chalcopyrite-type ZnGeP2
functional: DFT (PBEsol)
remark: of the electrons alone, at long wavelengths
n: 3.51
Δn: 0.0448
expt.: refractive index = 3.09 (chalcopyrite), size of the birefringence = 0.04 (chalcopyrite, approximate)

zinc-blende AlP
functional: DFT-LDA
remark: of the electrons alone, at long wavelengths
n: 2.89
Δn: 0.000
expt.: refractive index = 3 (zincblende, 300 K)

kyawthuite (BiSbO4)
functional: HSE06+D3
remark: of the electrons alone, at long wavelengths
n: 2.17
Δn: 0.0945

rutile ZnF2
functional: HSE06+D3
remark: of the electrons alone, at long wavelengths
n: 1.52
Δn: 0.0312
expt.: refractive index = 1.497 (rutile, single crystal)

distorted-rutile NbO2 in I4_1/a
functional: B3LYP
remark: of the electrons alone, at long wavelengths
n: 2.62
Δn: 0.286

rhombohedral perovskite PrAlO3, r2SCAN-D4 optimized structure
functional: r2SCAN meta-GGA
remark: of the electrons alone, at long wavelengths
n: 2.07
Δn: 0.0210

wurtzite BeO in P63mc
functional: BLYP
remark: of the electrons alone, at long wavelengths
n: 1.74
Δn: 0.0169
expt.: refractive index = 1.719 (hexagonal, 293 K), size of the birefringence = 0.014 (single crystal)

BiMg2VO6 in Pnma
functional: r2SCAN+D3
remark: of the electrons alone, at long wavelengths
n: 1.95
Δn: 0.142

wurtzite ZnO
functional: revPBE+D3
remark: of the electrons alone, at long wavelengths
n: 2.24
Δn: 0.0166
expt.: refractive index = 2.02, size of the birefringence = 0.016 (hexagonal, at 589 nm)

rhombohedral NdAlO3
functional: revPBE
remark: of the electrons alone, at long wavelengths
n: 2.13
Δn: 0.0331

BiTaO4 in Pnna, at the r2SCAN geometry
functional: r2SCAN with independent particles and HSE06's gap, at long wavelengths
n: 2.23
Δn: 0.0316

7M-Ca2Ta2O7
functional: revPBE
remark: of the electrons alone, at long wavelengths
n: 2.14
Δn: 0.0196